Simulation summary

Task: estimate the PET-OMAD-S (machine-learned potential) result for monoclinic Sn₆Te₅ in C2/m, monoclinic.
Answer: formation enthalpy -0.18 eV per atom

Q: What does PET-OMat-S (machine-learned potential) give for tetragonal Al₈Si in I4/mmm, tetragonal?
A: The formation enthalpy is 0.04 eV per atom.

Task: estimate the r2SCAN result for Cs4IrO4 in C2/m.
Answer: formation enthalpy -1.34 eV per atom

Q: What does HSE06+D3(BJ) give for a 2D form of trigonal Mn₂CoO₆ in P3̄1m, trigonal (1 ML) (remark: doubtful: it includes the strain energy of another functional's geometry)?
A: The formation enthalpy is -1.31 eV per atom.

Q: What does r2SCAN give for hexagonal PdZn₅ in P6̄2m, hexagonal?
A: The formation enthalpy is -0.25 eV per atom.

Q: What does HSE06 give for monoclinic CoTi₂S₄ in C2/m, monoclinic (remark: doubtful: it includes the strain energy of another functional's geometry)?
A: The formation enthalpy is -1.20 eV per atom.

Task: estimate the PET-MAD-S 1.6 (machine-learned potential) result for cubic PoSe₃ in Im3̄m, cubic.
Answer: formation enthalpy 0.20 eV per atom

Q: What does SevenNet-0 (machine-learned potential) give for monoclinic CaRu₂S₅O in Cm, monoclinic?
A: The formation enthalpy is -0.70 eV per atom.

Q: What does PBEsol give for BaOsFeO6 in P312 (remark: doubtful)?
A: The formation enthalpy is -1.67 eV per atom.

Q: What does BEEF-vdW give for orthorhombic La₂In in Pnma, orthorhombic (remark: doubtful: it includes the strain energy of another functional's geometry)?
A: The formation enthalpy is -0.37 eV per atom.

Task: estimate the r2SCAN result for tetragonal Mg₅Hf₃ in P4/mmm, tetragonal.
Answer: formation enthalpy 0.02 eV per atom

Task: estimate the r2SCAN result for monoclinic ZrSnGeSiO₈ in Pm, monoclinic.
Answer: formation enthalpy -2.44 eV per atom

Q: What does SevenNet-l3i5 (machine-learned potential) give for monoclinic MoWS₃ in Pm, monoclinic?
A: The formation enthalpy is -0.63 eV per atom.

Task: estimate the PBEsol result for monoclinic MgCu₂SiSTe₃ in Cm, monoclinic.
Answer: formation enthalpy -0.34 eV per atom

Q: What does rMS-RPBEl give for orthorhombic Nb₆Ta₅Ti in Immm, orthorhombic (remark: doubtful: it includes the strain energy of another functional's geometry)?
A: The formation enthalpy is 0.01 eV per atom.

Q: What does MS-PBEl give for orthorhombic La₂Ni₃Pd₄ in Fmmm, orthorhombic (remark: doubtful: it includes the strain energy of another functional's geometry)?
A: The formation enthalpy is -0.48 eV per atom.

Task: estimate the LDA result for orthorhombic ordered MnSi₁.₅Ge₀.₅ in Amm2, orthorhombic.
Answer: formation enthalpy -0.27 eV per atom

Q: What does r2SCAN give for SrCaAu2Zn2 in P-3m1?
A: The formation enthalpy is -0.63 eV per atom.

Q: What does LDA give for FeCoPBr in Pmm2 (remark: doubtful: it includes the strain energy of another functional's geometry)?
A: The formation enthalpy is -0.20 eV per atom.

Task: estimate the SCAN result for orthorhombic Ru₄AlGe₅ in Amm2, orthorhombic (remark: doubtful: it includes the strain energy of another functional's geometry).
Answer: formation enthalpy -0.20 eV per atom

Q: What does LDA give for a 2D form of trigonal GeSeTe in P3m1, trigonal (1 ML)?
A: The formation enthalpy is 0.02 eV per atom.

Task: estimate the SCAN result for monoclinic ordered YSc₁.₅Ga₀.₅N₃ in C2/m, monoclinic (remark: doubtful: it includes the strain energy of another functional's geometry).
Answer: formation enthalpy -1.72 eV per atom

Q: What does PBEsol give for BaTeI in Immm?
A: The formation enthalpy is -1.60 eV per atom.

Q: What does HSE06 give for UPb2 in Cmmm (remark: doubtful: it includes the strain energy of another functional's geometry)?
A: The formation enthalpy is -0.28 eV per atom.

Task: estimate the r2SCAN result for rhombohedral Hf₃Ta₄C₇ in R3̄m, rhombohedral.
Answer: formation enthalpy -0.92 eV per atom

Q: What does r2SCAN give for tetragonal Ca₂Zn₇In in P4̄m2, tetragonal?
A: The formation enthalpy is -0.26 eV per atom.

Q: What does r2SCAN give for monoclinic Ta₂S₃ in P2₁/m, monoclinic?
A: The formation enthalpy is -1.17 eV per atom.

Q: What does HSE06 give for Ca6SiGeO2 in Fm-3m?
A: The formation enthalpy is -1.56 eV per atom.

Task: estimate the HSE06 result for monoclinic Sr₃Al₂As₄ in C2/m, monoclinic (remark: doubtful: it includes the strain energy of another functional's geometry).
Answer: formation enthalpy -1.06 eV per atom

Task: estimate the optPBE-vdW result for tetragonal Ti₃GaN in P4/mbm, tetragonal (remark: doubtful: it includes the strain energy of another functional's geometry).
Answer: formation enthalpy -1.04 eV per atom

Q: What does PET-MAD-S 1.6 (machine-learned potential) give for orthorhombic Ag₃GeS₄ in Pmn2₁, orthorhombic?
A: The formation enthalpy is -0.25 eV per atom.

Task: estimate the WC result for AgPt3AlGa in Pmc21 (remark: doubtful: it includes the strain energy of another functional's geometry).
Answer: formation enthalpy -0.52 eV per atom